{"formula": "zirconium(IV) selenide (ZrSe2)", "sg": "#164", "xc": "GFN1-xTB (tight binding)", "remark": "doubtful: it relaxed to a cell whose proportions differ from the given one's by over 8%; without LO-TO splitting", "top optical phonon [cm⁻¹]": 188}
{"formula": "GaAl", "sg": "R-3m", "case": "-3% biaxial strain in the (0001) plane, other dimensions held", "xc": "DFT (PBEsol)", "remark": "doubtful: the k-mesh, or the interpolation on it, may be too coarse; without LO-TO splitting", "top optical phonon [cm⁻¹]": 285}
{"formula": "GeO6Si2", "sg": "#5", "case": "+1.6% biaxial strain in (010), no Poisson relaxation", "xc": "DFT (PBE)", "remark": "without LO-TO splitting", "top optical phonon [cm⁻¹]": 1090}
{"formula": "CrMo5N8Zr2", "sg": "#10", "xc": "PET-OMat-S (machine-learned potential)", "remark": "without LO-TO splitting", "top optical phonon [cm⁻¹]": 579}
{"formula": "B2Ga3P3Sb2", "sg": "#160", "xc": "PET-OMAD-S (machine-learned potential)", "remark": "without LO-TO splitting", "top optical phonon [cm⁻¹]": 688}
{"formula": "zinc silicon nitride (ZnSiN2)", "sg": "#156", "case": "under biaxial strain of +3% in the (11-20) plane", "xc": "PET-MAD-S 1.6 (machine-learned potential)", "remark": "without LO-TO splitting", "top optical phonon [cm⁻¹]": 979}
{"formula": "Al4CHf8N3", "sg": "#164", "xc": "SevenNet-l3i5 (machine-learned potential)", "remark": "without LO-TO splitting", "top optical phonon [cm⁻¹]": 532}
{"formula": "MgCdZn2O4", "sg": "P3m1", "xc": "SevenNet-l3i5 (machine-learned potential)", "remark": "without LO-TO splitting", "top optical phonon [cm⁻¹]": 560}
{"formula": "C1b MnNiSb", "xc": "DFT (LDA)", "remark": "without LO-TO splitting", "top optical phonon [cm⁻¹]": 247}
{"formula": "Ag2AlGaTe4", "sg": "#82", "xc": "PET-MAD-S 1.6 (machine-learned potential)", "remark": "without LO-TO splitting", "top optical phonon [cm⁻¹]": 294}
{"formula": "GePtZr", "sg": "#216", "xc": "DFT (LDA)", "remark": "without LO-TO splitting", "top optical phonon [cm⁻¹]": 217}
{"formula": "B3GaN3P", "sg": "#25", "xc": "GFN1-xTB (tight binding)", "remark": "without LO-TO splitting", "top optical phonon [cm⁻¹]": 1230}